HfZrNi4Al2 (space group P-6m2) / PBEsol+DMFT / calculated band-gap energy 0.00 eV
rhombohedral Na2TlBiI6 (space group R3) / PET-OMat-S (machine-learned potential) / atomic volume 43.9 Å3/atom
monoclinic CaLaAlGaSi2 (space group C2/m) / PBEsol / density of states within about 0.4 eV of the Fermi energy 0.438 states/eV per atom / GH 50.78 GPa / Hill-averaged Young's modulus 122.0 GPa / largest normal-mode wavenumber at the simulation cell's Brillouin-zone center 451.3 cm^-1 / ΔH_mix relative to CaLaAl2Si2 (P-3m1) and CaLaGa2Si2 (P-3m1) 1.959 meV/atom / Poisson's ratio (Voigt–Reuss–Hill average) 0.201
monoclinic MgPb3S4 (space group C2/m) / HSE06 / calculated band-gap energy 1.27 eV
rhombohedral ordered MgS0.5Se0.5 (space group R-3m), under biaxial strain of -0.5% in the (0001) plane / GW (G0W0@PBE) / calculated band-gap energy 3.26 eV
monoclinic InAlSe3 (space group C2/m), at 6 gigapascals / rVV10 / lowest optical-branch frequency at the BZ center (negative for an imaginary mode) 38.51 cm^-1
ZnGa2HfN4 (space group I-42m) / TPSS / calculated Eg^dir 2.580 eV
tetragonal NiPt5Fe2 (space group I4/mmm) / BEEF-vdW / atomic volume 14.6 Å3/atom